Simulation summary

| compound | symmetry | case | functional | remark | result |
|---|---|---|---|---|---|
| Al1 Cu2 Ga1 O4 | P-3m1, #164 | - | DFT-PBEsol | doubtful | hole mass (harmonic mean over directions) 2.284 m_e |
| O3 Sn1 Sr1 | P4/mbm, #127 | - | DFT-PBEsol | - | hole mass (harmonic mean over directions) 0.997 m_e |
| Mo1 S2 Se2 W1 | P-3m1, #164 | uniaxial strain ∥ [1-100]: +1%, transverse dimensions constant | GFN1-xTB (tight binding) | doubtful: it relaxed to a cell whose proportions differ from the given one's by over 8% | hole mass (harmonic mean over directions) 0.952 m_e; energy relative to the unstrained cell 0.920 meV/atom; uniaxial stress, positive in tension 1.584 GPa |
| Ca2 Mg1 O6 Zn3 | R3, #146 | ε_biax = -3% in the (0001) plane | DFT-PBEsol | - | hole mass (harmonic mean over directions) 1.862 m_e |
| HgInGaTe4 | I-4 | - | DFT-PBE | - | hole mass (harmonic mean over directions) 0.164 m_e; shear modulus (Hill average) 12.82 GPa; Young's modulus (Hill average) 32.28 GPa; elastic constant C11 33.01 GPa; elastic constant C12 13.20 GPa |
| Bi2 Ge1 Sb2 Te7 | P-3m1, #164 | - | rVV10 | doubtful: the gap is so narrow that the bands may be inverted | hole mass (harmonic mean over directions) 0.071 m_e |
| Al2 As1 P1 | R3m, #160 | under 4 GPa | DFT-PBE | - | hole mass (harmonic mean over directions) 0.293 m_e |
| Nb2 O5 | P2/m, #10 | under uniaxial strain of -2% in the [010] direction | DFT-PBE | - | hole mass (harmonic mean over directions) 1.840 m_e; energy relative to the unstrained cell 5.889 meV/atom; uniaxial stress, positive in tension -6.011 GPa |